Si dangling bond (backed by three Si) near the interface of SiO2 on Si(001) under 1.5% biaxial compression, distance from interface 2 into the Si: 0.9 Å | HISS (remark: one site in one model; one charge is only metastable; the same calculation in HSE06 failed its lab check) | Et − Ev (+1/0), Si -0.13 eV
cyclic C(CHCH)CHCHCHCH adsorbed on the Ir(111) surface | r²SCAN+rVV10//rev-vdW-DF2 (remark: the same calculation in rev-vdW-DF2 missed its lab check) | formation energy with CH4(g) and H2(g) as reference states 6.11 eV
amorphous In-Ga-Zn oxide (In:Ga:Zn = 1:4:1), In atom (bonded to 5 O; to 6 O without the defect; 3.71 Å from the defect) at interstitial H (charge -1; as a hydroxyl; nearest metals Ga at 2.4 Å, Ga at 2.5 Å, Ga at 2.9 Å, In at 3.1 Å and Ga at 3.3 Å) | DFT-r2SCAN (remark: such values missed their lab check, which had only other elements; a learned potential made the glass; metals trap two of the electrons, and in HSE06 such forms are almost never as stable as charge +1) | C_Q (e²qQ/h) of ¹¹⁵In 254 MHz | asymmetry ηQ of the quadrupole coupling tensor 0.76
NH2_ad → NH_ad + H_ad on IrSi (011) (Si-terminated, axes b < a < c) | RPBE//rev-vdW-DF2 (remark: not checked against measurements) | ΔrE for separately adsorbed species 1.27 eV
Cr(CO)6 over Ru(0001) partly covered by a (2×2) O adlayer of one-quarter monolayer in hcp threefold hollows, adsorbed as the whole molecule, 0.99 per square nanometre | r²SCAN+rVV10 (remark: not checked against measurements; at best metastable, as a reacted form is lower in r2SCAN+rVV10) | binding energy to the surface (negative if bound) -3.10 eV
OH-terminated m-ZrO2(-111) (4.5 bridging OH nm⁻²), N atom (in C9H17N2O3Zr; bonded to 2 C and Zr, and to Zr of the surface; one of 2 alike) of the adsorbed product of the step O-Zr(C5H5)(NMe2)2* + O3 → O-Zr(NMe2)2(C5H5O3)* (earlier: ZrCp(NMe2)3 binds at O-H and loses NMe2 as HNMe2), adsorption density 0.75 nm⁻² | r²SCAN ΔSCF on r²SCAN+rVV10 geometries (remark: its lab check passed, but had no case like this; the product may have lower forms) | N 1s BE (vs. E_vac of the adsorbate-free surface, one-point calibration to experiment) 402.58 eV
alpha-cristobalite SiO2 (101) surface carrying 4.9 × 10¹⁴ single silanols/cm², band of the torsion of OH bonded to Hf (one mode per cell) at the reacting site after the step Hf-O-H* + HfCl4 → Hf-O-HfCl3* + HCl (earlier: HfCl4 binds at O-H and loses Cl as HCl, then H2O replaces the grafted group's Cl with OH, releasing HCl (three times)), lateral cell size 1.6 nm² | DFT-PBEsol (remark: not checked against measurements; the product may have lower forms; less sure, as it couples to atoms that were held; rough, from few k-points) | sum of the two in-plane components of the infrared intensity per cell 51 km/mol
non-crystalline SiCN hydrogenated to 39 at.% H (cell formula Si36N22C28H54), reaction Si-N + CH3OH → Si-OCH3 + H-N of one molecule with one Si-N bond, at one 1.76 Å bond picked as typical, with the attacked Si bonded to 4 N, and the leaving N to 1 H and 2 Si at angles of 112° and 113° to the bond, at the transition state | r²SCAN+rVV10 (remark: the glass is a bond-switching model; the highest of 2 saddles) | imaginary vibrational frequency with the remaining glass atoms frozen 11 cm-1 | internuclear distance r between the attacked silicon and the leaving nitrogen 2.55 Å | distance between the attacked Si and the O of the molecule 1.71 Å | r(O_mol···H_transferred) 2.42 Å | distance between the leaving N and the transferred H 1.01 Å
isolated slab with 16 metal-atom layers built from bulk P42/nmc HfO2 in the (112) orientation, hkl relative to a 3.6 Å × 3.6 Å × 5.2 Å cell, unpassivated, symmetry enforced | r²SCAN+rVV10 (remark: not checked against measurements; keeps its phase only while its symmetry is held) | distance between cation planes 7 and 8, counting inward from the surface (average of top and bottom faces) 1.802 Å | distance between cation planes 8 and 9, counting inward from the surface (average of top and bottom faces) 1.802 Å
AlN (aluminum nitride), Vac_Al–Zr_Al complex, most favourable atomic arrangement for each defect charge | DFT-r2SCAN (remark: not checked against measurements) | lowest eigenvalue of the elastic dipole tensor in charge state 0 (positive for lattice expansion) 3.5 eV | second-largest principal component of the elastic dipole tensor for charge state 0 (positive if the defect expands the lattice) 19.1 eV | P1 in the 0 charge state (elastic dipole principal values ordered P1 ≥ P2 ≥ P3, positive for dilatation of the crystal) 19.3 eV
a-InGaZnO (In:Ga:Zn = 1:3:6), O atom (neighbours Ga at 1.82 Å (which has 3 O), Zn at 1.88 Å (3 O), Zn at 1.94 Å (4 O); 3.16 Å from the defect) at an O vacancy holding one H (charge 0; as H on metal; the missing O was bonded to 1 Ga and 3 Zn; nearest metals Ga at 1.8 Å, Zn at 1.9 Å, Zn at 2.4 Å, Zn at 2.7 Å and Ga at 2.9 Å) | HSE06 on r²SCAN geometries (remark: not checked against measurements; a learned potential made the glass; it may ionize in a larger cell; this form is never the stable one in HSE06) | oxygen-17 isotropic hyperfine coupling (HFC) -76.0 MHz | ¹⁷O hyperfine principal value (smallest in magnitude) -62.0 MHz | principal value of A(¹⁷O) with the second-largest magnitude -62.0 MHz | largest-magnitude ¹⁷O A-tensor principal component -104 MHz
CCHCHCHCCHC(ads) → CHCCHCHCHC(ads) + C(ads) on Rh(211) | harmonic transition-state theory on rev-vdW-DF2 (remark: this method missed its lab check on barriers) | base-10 logarithm of the forward reaction rate constant in s⁻¹ at 200 °C 0.2 | base-10 logarithm of the forward reaction rate constant in s⁻¹ at 300 °C 2.5 | base-10 logarithm of the forward reaction rate constant in s⁻¹ at 400 °C 4.1 | log10 of the reverse rate constant in s⁻¹ at 300 °C, per site at unit coverages -2.2
regular Ga-O bond near the interface of amorphous SiO2 on β-Ga2O3(-201), 0.0 Å into the β-Ga2O3 from interface 1, total charge 0, reaction: Ga-O + H2 → Ga-H + H-O | r²SCAN + harmonic transition-state theory (remark: one path at one site in one model; the bonds that change differ from those named; only H's modes are counted, with one too many at the saddle; no tunnelling; not checked against measurements) | H/D KIE for the reverse step at 125 °C 1.8 | H/D KIE for the reverse step at 400 °C 1.3
dissociation of gaseous SiHCl2Br⁺ into SiHClBr and Cl⁺ | ωB97M-V//ωB97X-D3(BJ) (remark: not checked against measurements) | dissociation energy (T = 0 K) 6.99 eV
tetragonal Al2BaSi2 (space group I4/mmm) | DFT-r2SCAN | unit-cell edge length a 4.144 Å | lattice constant c 13.417 Å
[In(C2H7NO)(OH)(H2O)3]²⁺ complex in water, distorted octahedral, singlet, ligand bound by 1 alcohol OH and 1 amine N, protonated at coordinated alcohol O; ligand, in any protonation state: ethanolamine | ωB97M-V/SMD//B3LYP-D4 with no outer waters | In charge in Knizia's intrinsic atomic orbital scheme 1.63 e | intrinsic atomic orbital charge on the ethanolamine ligand 0.45 e | average IAO charge per water ligand 0.17 e | intrinsic atomic orbital (IAO) charge of the hydroxo ligand -0.60 e | intrinsic atomic orbital (IAO) charge of the most positive hydrogen 0.442 e
Pca2₁ HfO2 with 6.25% Cd on cation sites, compensated by vacancies on 3.12% of O sites, zero stress, one Hf30Cd2O62 SQS supercell, best unconstrained minimum-energy path found for switching 32 f.u. | DFT (LDA) (remark: not checked against measurements) | barrier height for polarization switching 31.2 meV per formula unit
Ge (germanium), interstitial vanadium diffusion, path: the lowest for long-range travel, charge +1 | DFT-r2SCAN (remark: this method missed its lab check) | volume of migration, defined as +∂Em/∂p 8.9 Å³ | rate of change of the diffusion barrier with equibiaxial tensile strain in the (001) plane, lowest value over orientations -53 meV/% | biaxial strain sensitivity of the activation energy for migration, (001) plane, tension positive, signed maximum over orientations -51 meV/% | min. dE_m/dε over orientations (uniaxial stress ∥ [110], tensile ε > 0) -36 meV/% | (∂Em/∂ε)_max over orientations, uniaxial stress along [110], tension positive -16 meV/%
disordered RuO2 layer on Ru(0001), with 3.8 OH per nm² (a model of ruthenium's native oxide), tetrakis(dimethylamido)hafnium adsorbed on a full inhibitor layer of acetic acid (bound by AcOH + OH* → C2H3O2* + H2O; 3.8 per nm²), 1.57 nm² supercell, gas pressure 10 Pa | transition-state theory on r²SCAN+rVV10 (remark: not checked against measurements; one patch of a glass that a learned potential made; with estimated vibrations) | lg θeq for molecular adsorption at 250 °C, with no reactions considered -5.3
Hf(OMe)4 adsorbed on bare Cu2O(111), coverage 0.81 per nm², intact | r²SCAN+rVV10 | E_def(surface) 1.12 eV | adsorbate contribution to the deformation energy 1.78 eV | interaction energy between the deformed adsorbate and the deformed surface -6.33 eV | nonlocal dispersion contribution to the adsorption energy -0.72 eV
tetragonal Ni2CaAs2 (space group I4/mmm), cell and coordinates from the r²SCAN meta-GGA | LAK | average Fermi velocity 5.71 ×10⁵ m/s
dissociative ionization channel e⁻ + GeH2(OH2)(g) → GeH2⁺(g, loosely bound fragments) + H2O(g) + 2 e⁻ | B2GP-PLYP-D3(BJ)//ωB97X-D3(BJ) (remark: not checked against measurements) | thermodynamic energy threshold E_thr at 0 K 9.22 eV
bare Mo(110), MoO2Cl2 adsorbed on a full inhibitor layer of 1,3-dimethylimidazol-2-ylidene (bound by IMe → C5H7N2* + ½ H2; 2.6 per nm²), less one molecule per cell,, 1.54 nm² cell | r²SCAN+rVV10 (remark: not checked against measurements; its electronic state is in doubt) | non-dissociative adsorption energy (negative if bound) -5.30 eV
gaseous BBrI2, name: bromodiiodoborane | ωB97X-D3(BJ) | E_ZPE 0.149 eV